Compound; Space group; Method; Permittivity at 633 nm (ε1); Permittivity at 633 nm (ε2)
MgPd2Au; Fm-3m; r²SCAN; -8.0; 14
Nb₃Ru₄Zn; P4/mmm, tetragonal; r²SCAN; 17; 33
Sc₅Co₄Sn; P4/mmm, tetragonal; r²SCAN; 8.3; 18
Pd₂Pt₅In; Pbam, orthorhombic; r²SCAN; -15; 22
AgCu₂MnS₄; I4̄2m, tetragonal; r²SCAN; 3.1; 1.9
CaAlSn₂; I4/mmm, tetragonal; r²SCAN; 3.9; 21
Zr₈Co₂Pt; C2/m, monoclinic; r²SCAN; 0.12; 24
La₄RuCl₅; C2/m, monoclinic; r²SCAN+rVV10; 6.8; 3.5
BiTi₄N₂S; P6̄m2, hexagonal; r²SCAN; -2.4; 18
Zr₂RhZn; P4/mmm, tetragonal; r²SCAN; -6.1; 21
Cu₃S₂; Cm, monoclinic; r²SCAN; 3.3; 1.1
Sc4SnC2As; P-6m2; r²SCAN; 2.7; 18
Sr₂PtBr; P2₁/m, monoclinic; r²SCAN+rVV10; 4.2; 6.6
BaPd₄Ag₈; I4/mmm, tetragonal; r²SCAN; -5.5; 11
Y₄CTe₃; Cmmm, orthorhombic; r²SCAN+rVV10; 6.6; 7.6
Y₂ScCu₆; P6/mmm, hexagonal; r²SCAN; -13; 8.2